Relaxed structures from a DFT study of W on Si's site near the interface of pseudomorphic Si0.75Ge0.25 on Si(001)

They can include metastable forms and reference structures, such as a clean host or a free molecule. Learned potentials proposed many of the starting structures, and made any amorphous part.

A periodic cell (Ge60Si419W, net moment 2 μB), relaxed in HSE06:
480
Lattice="12.174 12.174 0 -12.174 12.174 0 0 0 32.9198" pbc="T T T"
Si -0.61 1.855 0.689
Ge -1.83 5.475 0.711
Si 1.83 6.684 0.706
Si -6.705 7.926 0.703
Si 5.469 7.927 0.703
Ge -3.054 9.135 0.711
Ge 9.12 9.135 0.711
Ge 0.63 10.307 0.687
Si -7.905 11.566 0.712
Si 4.27 11.565 0.712
Si -4.26 12.773 0.683
Si 7.914 12.773 0.683
Si -0.61 14.029 0.689
Si -9.137 15.205 0.708
Si 3.037 15.205 0.708
Si -5.495 16.462 0.686
Si 6.679 16.462 0.685
Ge -1.831 17.648 0.711
Si 1.83 18.857 0.705
Ge 0.63 22.482 0.687
Ge 0.013 0.026 2.084
Si -1.204 3.633 2.102
Si 2.405 4.849 2.057
Si -6.068 6.11 2.05
Si 6.106 6.11 2.051
Si -2.422 7.31 2.118
Si 1.231 8.478 2.106
Si -7.319 9.739 2.083
Si 4.856 9.739 2.084
Si -3.704 10.98 2.084
Si 8.47 10.98 2.084
Ge 0.013 12.2 2.084
Si -8.515 13.389 2.077
Si 3.661 13.389 2.076
Ge -4.864 14.618 2.08
Ge 7.31 14.618 2.079
Si -1.204 15.806 2.103
Si 2.406 17.023 2.057
Si -2.423 19.483 2.117
Si 1.231 20.651 2.105
Ge 4.248 5.497 3.435
Si -4.263 6.711 3.433
Ge 4.249 17.671 3.436
Si -4.263 18.885 3.433
Si -3.01 3.031 3.473
Si 0.603 4.276 3.457
Si -0.592 7.893 3.474
Si -9.134 9.136 3.463
Si 3.04 9.136 3.463
Si -5.506 10.354 3.456
Si 6.669 10.354 3.459
Ge -1.869 11.569 3.494
Ge 10.305 11.569 3.495
Si -10.309 12.784 3.465
Si 1.867 12.784 3.463
Si -6.705 13.97 3.459
Si 5.469 13.971 3.458
Si -3.009 15.203 3.475
Si 0.603 16.449 3.457
Si -0.592 20.066 3.472
Si 3.61 7.32 4.838
Si -4.882 8.518 4.783
Si 7.295 8.517 4.785
Si -1.201 9.709 4.825
Si -9.707 10.974 4.821
Si 2.468 10.976 4.82
Si -6.086 12.176 4.835
Si 6.088 12.178 4.836
Si 3.61 19.494 4.839
Si -1.201 21.88 4.822
Ge 1.209 2.435 4.868
Ge -3.642 4.879 4.851
Si 0.005 6.077 4.854
Si -2.453 13.419 4.893
Si 9.72 13.421 4.891
Ge 1.212 14.608 4.866
Ge -7.305 15.799 4.875
Ge 4.869 15.8 4.876
Ge -3.64 17.053 4.851
Si 0.006 18.251 4.854
Si 1.822 6.682 6.223
Ge -6.694 7.884 6.204
Ge 5.479 7.884 6.202
Ge -3.043 9.081 6.197
Ge 0.62 10.37 6.22
Si -7.912 11.616 6.197
Si 4.261 11.619 6.197
Si -4.288 12.815 6.22
Si 7.887 12.82 6.219
Si 1.822 18.855 6.223
Ge -3.039 21.253 6.199
Ge 0.619 22.538 6.217
Si -0.642 1.825 6.27
Si 3.03 3.049 6.284
Si -1.791 5.464 6.25
Si -0.636 13.998 6.267
Si 3.03 15.223 6.286
Si -5.466 16.426 6.262
Si 6.708 16.427 6.263
Si -1.789 17.638 6.25
Si -0.004 0.023 7.637
Si -1.217 3.65 7.638
Si 2.428 4.878 7.621
Si -2.459 7.248 7.611
Si 1.207 8.499 7.578
Ge -7.292 9.787 7.598
Ge 4.881 9.789 7.595
Ge -3.634 10.977 7.612
Ge 8.544 10.981 7.606
Si 0.001 12.203 7.643
Si -8.517 13.397 7.616
Si 3.656 13.399 7.62
Si -4.869 14.612 7.617
Si 7.303 14.615 7.62
Si -1.208 15.823 7.632
Si 2.429 17.052 7.624
Si -6.094 18.225 7.623
Si 6.079 18.225 7.625
Si -2.451 19.421 7.617
Si 1.208 20.671 7.581
Si 0.613 4.266 8.998
Si 4.261 5.443 8.986
Si -4.271 6.646 8.975
Ge -0.629 7.922 8.992
Ge 3.004 9.145 8.998
Si -5.462 10.356 9.002
Si 6.713 10.366 8.992
Si -1.797 11.576 9.024
Si 10.377 11.576 9.025
Si -10.343 12.795 8.978
Si 1.834 12.805 8.991
Si -6.696 14.028 8.976
Si 5.476 14.031 8.98
Si -3.039 15.198 8.984
Si 9.125 15.204 8.998
Si 0.615 16.441 9.002
Si 4.262 17.617 8.989
Si -4.27 18.821 8.972
Ge -0.619 20.089 9.004
Ge 3.005 21.316 9
Si 1.246 2.44 10.341
Si -3.674 17.01 10.335
Si -3.69 4.842 10.355
Si 0.014 6.082 10.369
Ge 3.659 7.268 10.404
Ge -4.858 8.502 10.378
Ge 7.322 8.515 10.362
Si -1.222 9.763 10.412
Si -9.8 10.986 10.372
Si 2.375 10.987 10.375
Ge -6.056 12.203 10.378
Ge 6.117 12.204 10.377
Si -2.441 13.386 10.366
Si 9.731 13.386 10.369
Si 1.255 14.628 10.359
Si -7.307 15.817 10.375
Si 4.866 15.82 10.383
Si 0.027 18.25 10.386
Ge 3.66 19.441 10.409
Si -1.221 21.937 10.413
Ge -0.583 1.796 11.747
Ge -1.855 5.509 11.736
Ge -0.583 13.971 11.746
Si -9.135 15.205 11.735
Si -5.468 16.414 11.726
Ge -1.855 17.684 11.736
Si 1.792 6.687 11.773
Si -6.674 7.87 11.798
Si 5.503 7.889 11.78
Si -3.036 9.161 11.781
Si 9.137 9.163 11.781
Si 0.606 10.343 11.771
Ge -7.954 11.577 11.763
Ge 4.22 11.58 11.764
Si -4.219 12.802 11.789
Si 7.952 12.803 11.79
Si 3.044 15.231 11.761
Si 6.686 16.43 11.755
Si 1.81 18.846 11.796
Si 0.608 22.516 11.771
Si 2.387 4.841 13.091
Si -2.479 7.338 13.143
Si 1.236 8.525 13.126
Si -8.569 13.413 13.147
Si 3.606 13.417 13.149
Si -4.847 14.629 13.125
Si 7.315 14.626 13.128
Si -6.008 18.248 13.104
Si -2.463 19.519 13.145
Si 1.248 20.701 13.125
Ge -1.233 3.654 13.181
Ge -7.291 9.711 13.186
Ge 4.881 9.715 13.186
Si -3.643 10.971 13.155
Si 8.529 10.973 13.156
Si 0.009 12.134 13.165
Ge -1.218 15.835 13.179
Si 2.448 17.039 13.152
Si 6.095 18.234 13.162
Si 0.01 24.306 13.165
Si 0.633 4.251 14.533
W 4.267 5.475 14.528
Si -4.269 6.7 14.531
Ge -0.622 7.947 14.514
Si -1.821 11.556 14.521
Si 10.353 11.556 14.521
Si -10.348 12.744 14.522
Si 1.822 12.756 14.521
Ge -6.693 13.989 14.517
Ge 5.471 14.004 14.53
Si -3.082 15.249 14.542
Si 9.079 15.244 14.545
Si 0.648 16.436 14.526
Si 4.263 17.652 14.53
Si -4.247 18.884 14.539
Ge -0.609 20.127 14.515
Si 3.012 9.124 14.551
Si -5.437 10.353 14.554
Si 6.732 10.36 14.555
Si 3.023 21.279 14.557
Ge 1.229 2.412 15.924
Si -3.665 4.889 15.913
Ge 0.016 6.074 15.934
Si -4.859 8.52 15.907
Si 7.314 8.528 15.908
Si -1.23 9.773 15.928
Si -9.743 10.94 15.905
Si 2.426 10.956 15.904
Si -6.086 12.142 15.928
Si 6.083 12.152 15.928
Ge -2.457 13.396 15.914
Ge 9.714 13.394 15.915
Ge 1.228 14.597 15.924
Si 4.871 15.856 15.926
Si -3.659 17.062 15.913
Ge 0.021 18.25 15.934
Si 3.659 19.468 15.91
Si -1.228 21.949 15.929
Si 3.637 7.354 15.967
Si -7.282 15.797 15.989
Si -0.62 1.827 17.32
Si -1.852 5.466 17.299
Si 1.843 6.706 17.336
Si -6.69 7.918 17.268
Si 5.497 7.934 17.291
Si -3.045 9.13 17.283
Si 9.129 9.132 17.283
Si 0.605 10.359 17.28
Si -7.924 11.554 17.276
Si 4.251 11.555 17.276
Si -4.295 12.77 17.31
Si 7.876 12.768 17.311
Si -0.619 14.004 17.32
Si -9.114 15.209 17.331
Si 3.077 15.228 17.305
Si -5.453 16.447 17.308
Si 6.695 16.449 17.283
Si -1.848 17.64 17.299
Si 1.866 18.876 17.313
Si 0.607 22.533 17.281
Si -6.088 6.097 18.645
Si -2.437 7.306 18.648
Si -7.307 9.735 18.641
Si 3.662 13.386 18.646
Si 7.296 14.616 18.648
Si -2.436 19.48 18.647
Si 1.222 20.706 18.647
Si -1.226 3.654 18.665
Si 2.443 4.868 18.672
Si 6.089 6.099 18.652
Si 1.208 8.539 18.663
Si 4.872 9.749 18.657
Si -3.661 10.947 18.655
Si 8.514 10.948 18.658
Si -0.001 12.173 18.658
Si 12.172 12.171 18.66
Si -8.519 13.37 18.665
Si -4.864 14.609 18.665
Si -1.225 15.828 18.667
Si 2.446 17.043 18.666
Si 0.606 4.264 20.018
Si 4.269 5.483 20.021
Si -4.264 6.702 20.01
Si -0.616 7.916 20.015
Si -9.13 9.135 20.011
Si 3.044 9.137 20.014
Si -5.486 10.343 20.012
Si 6.693 10.351 20.023
Si -1.831 11.56 20.012
Si 10.343 11.56 20.014
Si -10.351 12.777 20.021
Si 1.83 12.786 20.009
Si -6.695 13.999 20.017
Si 5.479 14.001 20.015
Si -3.042 15.212 20.029
Si 9.122 15.214 20.017
Si 0.61 16.439 20.015
Si 4.269 17.657 20.019
Si -4.261 18.876 20.014
Si -0.606 20.087 20.004
Si 1.215 2.435 21.373
Si -3.657 4.872 21.37
Si -0.002 6.091 21.374
Si 3.651 7.309 21.374
Si -4.874 8.522 21.375
Si 7.302 8.523 21.378
Si -1.224 9.739 21.377
Si -9.739 10.954 21.379
Si 2.437 10.962 21.373
Si -6.085 12.172 21.373
Si 6.09 12.179 21.378
Si -2.433 13.384 21.38
Si 9.736 13.388 21.373
Si 1.218 14.61 21.371
Si -7.303 15.827 21.376
Si 4.871 15.827 21.375
Si -3.654 17.046 21.374
Si 0.001 18.265 21.371
Si 3.651 19.483 21.373
Si -1.219 21.909 21.371
Si -0.611 1.826 22.731
Si 3.041 3.047 22.732
Si -1.829 5.479 22.73
Si 1.825 6.699 22.733
Si -6.698 7.914 22.735
Si 5.476 7.914 22.736
Si -3.049 9.131 22.736
Si 9.13 9.13 22.735
Si 0.608 10.35 22.73
Si -7.913 11.568 22.734
Si 4.262 11.57 22.734
Si -4.261 12.778 22.736
Si 7.915 12.782 22.738
Si -0.606 13.999 22.733
Si 3.043 15.221 22.731
Si -5.477 16.435 22.735
Si 6.696 16.435 22.734
Si -1.826 17.654 22.73
Si 1.825 18.873 22.732
Si 0.606 22.519 22.733
Si -0.002 0 24.091
Si -1.219 3.653 24.091
Si 2.433 4.872 24.091
Si -6.089 6.087 24.093
Si 6.085 6.087 24.093
Si -2.437 7.303 24.092
Si 1.216 8.525 24.092
Si -7.305 9.741 24.093
Si 4.869 9.742 24.092
Si -3.654 10.956 24.098
Si 8.523 10.956 24.096
Si 0.001 12.174 24.094
Si -8.523 13.394 24.091
Si 3.651 13.395 24.091
Si -4.869 14.607 24.092
Si 7.306 14.609 24.094
Si -1.217 15.826 24.09
Si 2.433 17.046 24.09
Si -2.435 19.477 24.093
Si 1.215 20.696 24.094
Si 3.042 9.134 25.45
Si -10.35 12.786 25.45
Si -6.697 14 25.45
Si 4.259 17.652 25.45
Si -3.043 3.043 25.453
Si 0.607 4.263 25.451
Si 4.259 5.478 25.45
Si -4.261 6.694 25.452
Si -0.611 7.914 25.451
Si -9.132 9.133 25.45
Si -5.481 10.347 25.455
Si 6.695 10.347 25.453
Si -1.826 11.567 25.455
Si 10.348 11.567 25.455
Si 1.826 12.786 25.452
Si 5.478 14 25.45
Si -3.043 15.215 25.451
Si 0.608 16.437 25.451
Si -4.261 18.867 25.452
Si -0.611 20.087 25.453
Si 1.216 2.438 26.811
Si -3.655 4.867 26.812
Si -0.002 6.088 26.812
Si 3.65 7.306 26.806
Si -4.869 8.52 26.811
Si 7.306 8.52 26.81
Si -1.217 9.74 26.812
Si -9.74 10.96 26.809
Si 2.435 10.96 26.809
Si -6.091 12.174 26.811
Si 6.084 12.174 26.81
Si -2.435 13.393 26.815
Si 9.739 13.393 26.815
Si 1.217 14.612 26.811
Si -7.306 15.825 26.808
Si 4.868 15.826 26.808
Si -3.655 17.039 26.811
Si -0.002 18.261 26.813
Si 3.65 19.48 26.806
Si -1.217 21.914 26.812
Si -0.607 1.83 28.174
Si 3.045 3.046 28.169
Si -1.829 5.475 28.17
Si 1.827 6.699 28.168
Si -6.696 7.91 28.164
Si 5.478 7.91 28.164
Si -3.044 9.132 28.171
Si 9.13 9.132 28.171
Si 0.611 10.35 28.168
Si -7.916 11.567 28.172
Si 4.259 11.567 28.172
Si -4.265 12.783 28.17
Si 7.909 12.783 28.17
Si -0.607 14.004 28.174
Si 3.045 15.22 28.17
Si -5.483 16.431 28.171
Si 6.691 16.432 28.171
Si -1.83 17.648 28.17
Si 1.827 18.873 28.168
Si 0.611 22.524 28.169
Si -1.218 3.654 29.538
Si 2.436 4.874 29.526
Si 6.078 6.084 29.526
Si -2.441 7.301 29.525
Si 1.221 8.525 29.528
Si -7.302 9.735 29.521
Si 4.872 9.735 29.521
Si -3.654 10.96 29.531
Si 8.52 10.96 29.531
Si -12.169 12.176 29.527
Si 0.005 12.176 29.527
Si -8.523 13.396 29.533
Si 3.652 13.395 29.532
Si -4.876 14.605 29.532
Si 7.298 14.605 29.532
Si -1.219 15.827 29.538
Si 2.436 17.048 29.527
Si 6.078 18.258 29.527
Si -2.441 19.475 29.525
Si 1.221 20.699 29.528
Si 0.616 4.265 30.89
Si 4.255 5.48 30.897
Si -4.273 6.696 30.881
Si -0.61 7.908 30.875
Si -9.12 9.125 30.887
Si 3.054 9.125 30.887
Si -5.484 10.35 30.886
Si 6.691 10.349 30.886
Si -1.823 11.574 30.884
Si 10.351 11.574 30.884
Si -10.346 12.784 30.892
Si 1.828 12.784 30.892
Si -6.701 14.001 30.901
Si 5.473 14.001 30.901
Si -3.051 15.213 30.891
Si 9.124 15.213 30.891
Si 0.616 16.439 30.89
Si 4.255 17.654 30.897
Si -4.273 18.87 30.881
Si -0.61 20.082 30.875
Si -3.68 4.867 32.234
Si 0.02 6.098 32.242
Si -4.901 8.515 32.239
Si 7.274 8.515 32.239
Si -1.221 9.735 32.216
Si -9.699 10.961 32.236
Si 2.475 10.96 32.237
Si -3.681 17.04 32.234
Si 0.02 18.272 32.242
Si -1.221 21.909 32.216
Si 1.22 2.438 32.252
Si 3.65 7.304 32.264
Si -6.089 12.171 32.256
Si 6.086 12.171 32.255
Si -2.432 13.392 32.256
Si 9.742 13.392 32.256
Si 1.22 14.612 32.252
Si -7.319 15.828 32.261
Si 4.856 15.828 32.261
Si 3.649 19.478 32.264

A periodic cell (Ge60Si419W, charge -1, net moment 1 μB), relaxed in HSE06:
480
Lattice="12.174 12.174 0 -12.174 12.174 0 0 0 32.9198" pbc="T T T"
Si -0.61 1.856 0.689
Ge -1.83 5.476 0.711
Si 1.83 6.684 0.707
Si -6.706 7.927 0.703
Si 5.469 7.926 0.704
Ge -3.054 9.136 0.711
Ge 9.12 9.135 0.711
Ge 0.63 10.307 0.688
Si -7.905 11.566 0.712
Si 4.271 11.565 0.712
Si -4.26 12.774 0.684
Si 7.914 12.773 0.683
Si -0.61 14.029 0.689
Si -9.137 15.206 0.709
Si 3.038 15.205 0.708
Si -5.495 16.462 0.687
Si 6.679 16.463 0.685
Ge -1.831 17.647 0.711
Si 1.83 18.857 0.705
Ge 0.63 22.482 0.688
Ge 0.013 0.026 2.085
Si -1.204 3.634 2.102
Si 2.406 4.85 2.058
Si -6.068 6.11 2.051
Si 6.106 6.11 2.052
Si -2.423 7.31 2.118
Si 1.231 8.478 2.107
Si -7.319 9.739 2.083
Si 4.856 9.739 2.085
Si -3.704 10.98 2.084
Si 8.469 10.98 2.084
Ge 0.013 12.2 2.084
Si -8.515 13.389 2.078
Si 3.661 13.389 2.075
Ge -4.864 14.618 2.08
Ge 7.31 14.619 2.079
Si -1.204 15.806 2.103
Si 2.406 17.023 2.057
Si -2.423 19.482 2.117
Si 1.232 20.651 2.105
Ge 4.248 5.497 3.437
Si -4.264 6.712 3.433
Ge 4.249 17.671 3.437
Si -4.263 18.885 3.435
Si -3.01 3.032 3.472
Si 0.603 4.276 3.459
Si -0.592 7.893 3.475
Si -9.134 9.136 3.464
Si 3.04 9.136 3.464
Si -5.508 10.355 3.456
Si 6.669 10.354 3.459
Ge -1.869 11.569 3.495
Ge 10.304 11.569 3.494
Si -10.309 12.784 3.466
Si 1.868 12.784 3.462
Si -6.705 13.97 3.46
Si 5.469 13.971 3.459
Si -3.009 15.204 3.476
Si 0.604 16.449 3.457
Si -0.592 20.065 3.471
Si 3.61 7.32 4.84
Si -4.884 8.518 4.782
Si 7.294 8.517 4.787
Si -1.201 9.709 4.826
Si -9.707 10.974 4.822
Si 2.468 10.976 4.821
Si -6.086 12.176 4.836
Si 6.088 12.178 4.837
Si 3.61 19.494 4.84
Si -1.201 21.879 4.821
Ge 1.21 2.435 4.87
Ge -3.642 4.88 4.851
Si 0.005 6.077 4.856
Si -2.453 13.419 4.894
Si 9.72 13.423 4.889
Ge 1.214 14.607 4.865
Ge -7.305 15.799 4.877
Ge 4.869 15.8 4.878
Ge -3.641 17.053 4.853
Si 0.006 18.251 4.854
Si 1.822 6.682 6.224
Ge -6.695 7.885 6.205
Ge 5.479 7.884 6.205
Ge -3.046 9.082 6.196
Ge 0.621 10.369 6.221
Si -7.913 11.617 6.198
Si 4.261 11.619 6.199
Si -4.288 12.816 6.221
Si 7.888 12.822 6.217
Si 1.822 18.855 6.224
Ge -3.038 21.254 6.2
Ge 0.617 22.537 6.216
Si -0.643 1.825 6.27
Si 3.03 3.049 6.287
Si -1.792 5.464 6.25
Si -0.635 13.997 6.266
Si 3.03 15.223 6.287
Si -5.465 16.427 6.265
Si 6.709 16.427 6.264
Si -1.787 17.638 6.25
Si -0.005 0.021 7.636
Si -1.217 3.65 7.638
Si 2.429 4.878 7.624
Si -2.461 7.25 7.609
Si 1.207 8.499 7.58
Ge -7.292 9.788 7.6
Ge 4.879 9.79 7.598
Ge -3.635 10.978 7.613
Ge 8.545 10.985 7.604
Si 0.001 12.203 7.644
Si -8.516 13.397 7.619
Si 3.656 13.399 7.622
Si -4.87 14.612 7.619
Si 7.304 14.615 7.622
Si -1.207 15.821 7.631
Si 2.428 17.052 7.625
Si -6.095 18.225 7.626
Si 6.08 18.226 7.627
Si -2.451 19.421 7.617
Si 1.207 20.67 7.582
Si 0.612 4.265 8.997
Si 4.261 5.444 8.99
Si -4.271 6.646 8.976
Ge -0.633 7.921 8.989
Ge 3.005 9.14 9.003
Si -5.463 10.359 9.005
Si 6.717 10.368 8.988
Si -1.797 11.576 9.025
Si 10.377 11.576 9.027
Si -10.346 12.794 8.975
Si 1.834 12.803 8.993
Si -6.698 14.033 8.981
Si 5.477 14.03 8.982
Si -3.036 15.199 8.982
Si 9.126 15.204 8.999
Si 0.614 16.441 9.004
Si 4.261 17.618 8.99
Si -4.268 18.822 8.971
Ge -0.62 20.09 9.006
Ge 3.004 21.317 9.002
Si 1.251 2.439 10.337
Si -3.678 17.006 10.332
Si -3.687 4.843 10.358
Si 0.016 6.086 10.364
Ge 3.659 7.267 10.411
Ge -4.857 8.503 10.379
Ge 7.318 8.518 10.357
Si -1.221 9.763 10.411
Si -9.799 10.988 10.373
Si 2.375 10.985 10.377
Ge -6.057 12.206 10.381
Ge 6.117 12.203 10.378
Si -2.442 13.387 10.366
Si 9.733 13.387 10.373
Si 1.253 14.628 10.361
Si -7.308 15.819 10.382
Si 4.866 15.819 10.384
Si 0.024 18.249 10.389
Ge 3.66 19.441 10.411
Si -1.223 21.937 10.417
Ge -0.579 1.8 11.747
Si 3.028 3.048 11.736
Ge -1.849 5.508 11.736
Ge -0.585 13.972 11.749
Si -5.468 16.434 11.729
Ge -1.862 17.686 11.736
Si 1.79 6.668 11.773
Si -6.674 7.872 11.8
Si 5.517 7.874 11.78
Si -3.035 9.161 11.783
Si 9.133 9.159 11.781
Si 0.607 10.337 11.774
Ge -7.957 11.585 11.766
Ge 4.222 11.573 11.767
Si -4.22 12.809 11.791
Si 7.952 12.801 11.791
Si 3.044 15.23 11.762
Si 6.687 16.429 11.755
Si 1.808 18.847 11.797
Si 0.608 22.519 11.772
Si 2.405 4.849 13.12
Si -2.474 7.337 13.144
Si 1.241 8.516 13.12
Si -8.569 13.426 13.144
Si 3.605 13.413 13.149
Si -4.853 14.638 13.12
Si 7.315 14.625 13.13
Si -6.03 18.245 13.135
Si 1.247 20.703 13.127
Ge -1.224 3.657 13.189
Ge -7.291 9.716 13.185
Ge 4.882 9.701 13.182
Si -3.643 10.974 13.155
Si 8.527 10.969 13.158
Si 0.009 12.132 13.164
Ge -1.224 15.837 13.18
Si 2.447 17.039 13.153
Si 6.097 18.234 13.162
Si -2.473 19.516 13.152
Si 0.012 24.31 13.167
Si 0.643 4.256 14.537
W 4.268 5.47 14.529
Si -4.266 6.699 14.53
Ge -0.615 7.943 14.514
Si 3.014 9.113 14.547
Si -1.821 11.556 14.522
Si 10.353 11.556 14.52
Si -10.344 12.752 14.522
Si 1.822 12.752 14.522
Ge -6.694 13.997 14.514
Ge 5.47 14 14.53
Si 9.082 15.244 14.543
Si -3.09 15.252 14.542
Si 0.645 16.437 14.526
Si 4.263 17.652 14.53
Si -4.258 18.882 14.544
Ge -0.612 20.127 14.513
Si -5.436 10.355 14.556
Si 6.729 10.353 14.555
Si 3.024 21.282 14.557
Ge 1.239 2.419 15.93
Si -3.661 4.888 15.913
Ge 0.027 6.076 15.941
Si 3.646 7.333 15.934
Si -4.857 8.519 15.906
Si 7.304 8.522 15.914
Si -1.227 9.771 15.926
Si -9.742 10.945 15.904
Si 2.428 10.947 15.898
Si -6.088 12.149 15.921
Si 6.082 12.147 15.927
Ge -2.461 13.398 15.912
Ge 9.717 13.394 15.916
Ge 1.226 14.597 15.922
Si 4.871 15.855 15.925
Si -3.671 17.061 15.918
Ge 0.016 18.25 15.935
Si 3.659 19.469 15.91
Si -1.231 21.948 15.93
Si -7.286 15.813 15.96
Si -0.613 1.828 17.318
Si -1.846 5.468 17.297
Si 1.859 6.718 17.334
Si -6.689 7.919 17.267
Si 5.479 7.933 17.291
Si -3.043 9.13 17.282
Si 9.123 9.131 17.281
Si 0.609 10.355 17.28
Si 4.25 11.549 17.276
Si -7.922 11.559 17.276
Si -4.298 12.773 17.31
Si 7.877 12.767 17.308
Si -0.621 14.003 17.319
Si -9.094 15.209 17.33
Si 3.076 15.227 17.304
Si -5.467 16.434 17.309
Si 6.697 16.449 17.282
Si -1.855 17.637 17.297
Si 1.864 18.876 17.311
Si 0.607 22.534 17.279
Si -6.087 6.097 18.644
Si 6.088 6.097 18.647
Si -2.436 7.306 18.648
Si -7.307 9.738 18.639
Si 3.662 13.383 18.644
Si 7.297 14.615 18.646
Si -2.439 19.48 18.645
Si 1.221 20.707 18.645
Si -1.224 3.654 18.664
Si 2.445 4.869 18.666
Si 1.207 8.535 18.666
Si 4.875 9.745 18.661
Si -3.661 10.949 18.652
Si 8.513 10.947 18.658
Si -0.001 12.171 18.655
Si 12.173 12.172 18.66
Si -8.522 13.373 18.669
Si -4.861 14.612 18.67
Si -1.227 15.828 18.667
Si 2.445 17.043 18.664
Si 0.611 4.266 20.013
Si 4.269 5.483 20.017
Si -4.263 6.702 20.009
Si -0.616 7.919 20.017
Si -9.13 9.136 20.01
Si 3.043 9.138 20.014
Si -5.485 10.343 20.011
Si 6.692 10.353 20.026
Si -1.83 11.56 20.011
Si 10.343 11.56 20.013
Si -10.35 12.774 20.023
Si 1.83 12.785 20.007
Si -6.694 13.997 20.018
Si 5.479 14 20.013
Si -3.041 15.208 20.032
Si 9.123 15.214 20.014
Si 0.609 16.438 20.014
Si 4.269 17.657 20.017
Si -4.265 18.874 20.009
Si -0.608 20.087 20.002
Si 1.215 2.436 21.371
Si -3.656 4.872 21.369
Si -0.001 6.09 21.372
Si 3.651 7.308 21.371
Si -4.875 8.522 21.375
Si 7.302 8.522 21.376
Si -1.226 9.74 21.378
Si -9.741 10.952 21.381
Si 2.437 10.962 21.373
Si -6.085 12.171 21.374
Si 6.092 12.181 21.38
Si -2.43 13.383 21.382
Si 9.736 13.389 21.373
Si 1.219 14.609 21.369
Si -7.303 15.827 21.373
Si 4.872 15.827 21.373
Si -3.654 17.047 21.371
Si 0 18.265 21.37
Si 3.651 19.483 21.371
Si -1.22 21.908 21.37
Si -0.61 1.826 22.73
Si 3.042 3.046 22.73
Si -1.828 5.479 22.729
Si 1.825 6.699 22.731
Si -6.699 7.914 22.734
Si 5.476 7.914 22.733
Si -3.05 9.132 22.738
Si 9.129 9.129 22.733
Si 0.607 10.351 22.73
Si -7.913 11.566 22.734
Si 4.262 11.57 22.733
Si -4.26 12.777 22.736
Si 7.916 12.784 22.739
Si -0.604 13.997 22.735
Si 3.043 15.22 22.73
Si -5.477 16.434 22.733
Si 6.697 16.435 22.733
Si -1.826 17.653 22.729
Si 1.825 18.873 22.731
Si 0.605 22.517 22.734
Si -1.219 3.653 24.09
Si 2.433 4.872 24.089
Si -6.089 6.087 24.091
Si 6.085 6.087 24.091
Si -2.437 7.303 24.091
Si 1.216 8.524 24.09
Si -7.305 9.741 24.093
Si 4.87 9.742 24.09
Si -3.655 10.956 24.1
Si 8.523 10.956 24.095
Si 0.002 12.173 24.095
Si 12.171 12.174 24.09
Si -8.524 13.394 24.09
Si 3.652 13.395 24.091
Si -4.869 14.607 24.09
Si 7.307 14.611 24.094
Si -1.217 15.826 24.09
Si 2.433 17.045 24.089
Si -2.435 19.477 24.092
Si 1.214 20.695 24.095
Si 0.607 4.264 25.449
Si 4.259 5.478 25.448
Si 3.043 9.134 25.448
Si -10.35 12.786 25.449
Si -6.697 14 25.449
Si -3.043 15.215 25.45
Si 4.259 17.652 25.449
Si -3.043 3.044 25.453
Si -4.261 6.694 25.451
Si -0.611 7.914 25.45
Si -9.132 9.133 25.45
Si -5.482 10.347 25.456
Si 6.695 10.347 25.451
Si -1.826 11.566 25.455
Si 10.348 11.567 25.455
Si 1.827 12.786 25.453
Si 5.478 14.001 25.45
Si 0.608 16.437 25.451
Si -4.261 18.867 25.45
Si -0.611 20.085 25.454
Si 1.216 2.438 26.81
Si -3.655 4.867 26.812
Si -0.002 6.088 26.811
Si 3.651 7.306 26.805
Si -4.869 8.52 26.811
Si 7.306 8.52 26.809
Si -1.217 9.739 26.812
Si -9.74 10.96 26.808
Si 2.436 10.959 26.809
Si -6.091 12.175 26.811
Si 6.085 12.174 26.81
Si -2.435 13.393 26.815
Si 9.739 13.393 26.815
Si 1.217 14.612 26.811
Si -7.306 15.826 26.807
Si 4.869 15.826 26.808
Si -3.655 17.039 26.81
Si -0.003 18.26 26.813
Si 3.65 19.479 26.806
Si -1.218 21.913 26.812
Si -0.607 1.831 28.173
Si 3.045 3.046 28.168
Si -1.829 5.476 28.17
Si 1.827 6.699 28.167
Si -6.697 7.909 28.164
Si 5.478 7.91 28.163
Si -3.044 9.132 28.171
Si 9.129 9.132 28.171
Si 0.611 10.35 28.168
Si -7.917 11.568 28.172
Si 4.26 11.567 28.172
Si -4.266 12.783 28.17
Si 7.909 12.783 28.17
Si -0.607 14.004 28.174
Si 3.045 15.22 28.17
Si -5.483 16.431 28.17
Si 6.692 16.432 28.171
Si -1.83 17.647 28.17
Si 1.826 18.872 28.168
Si 0.61 22.524 28.168
Si 0.005 0.002 29.527
Si -1.218 3.654 29.537
Si 2.436 4.874 29.526
Si 6.078 6.083 29.526
Si -2.441 7.301 29.525
Si 1.222 8.525 29.528
Si -7.302 9.735 29.521
Si 4.873 9.734 29.521
Si -3.654 10.96 29.531
Si 8.521 10.959 29.531
Si 0.005 12.176 29.527
Si -8.523 13.396 29.532
Si 3.652 13.395 29.532
Si -4.877 14.605 29.532
Si 7.298 14.605 29.532
Si -1.219 15.827 29.538
Si 2.436 17.047 29.527
Si 6.078 18.258 29.527
Si -2.441 19.474 29.524
Si 1.221 20.699 29.528
Si 0.616 4.266 30.89
Si 4.255 5.48 30.897
Si -4.272 6.697 30.881
Si -0.61 7.909 30.875
Si -9.12 9.126 30.887
Si 3.055 9.125 30.887
Si -5.484 10.35 30.886
Si 6.691 10.349 30.886
Si -1.823 11.574 30.883
Si 10.351 11.574 30.884
Si -10.347 12.784 30.892
Si 1.828 12.784 30.892
Si -6.701 14.001 30.901
Si 5.474 14.001 30.9
Si -3.051 15.212 30.891
Si 9.124 15.213 30.891
Si 0.616 16.439 30.89
Si 4.255 17.654 30.897
Si -4.273 18.87 30.881
Si -0.611 20.082 30.875
Si -3.68 4.867 32.234
Si 0.02 6.099 32.242
Si -4.901 8.515 32.239
Si 7.274 8.514 32.239
Si -1.221 9.735 32.217
Si -9.7 10.961 32.236
Si 2.476 10.96 32.237
Si -3.681 17.04 32.234
Si 0.019 18.272 32.242
Si -1.221 21.909 32.217
Si 1.22 2.438 32.252
Si 3.65 7.304 32.265
Si -6.089 12.171 32.256
Si 6.086 12.17 32.255
Si -2.432 13.392 32.257
Si 9.743 13.393 32.257
Si 1.22 14.612 32.252
Si -7.319 15.828 32.262
Si 4.856 15.828 32.261
Si 3.649 19.478 32.264
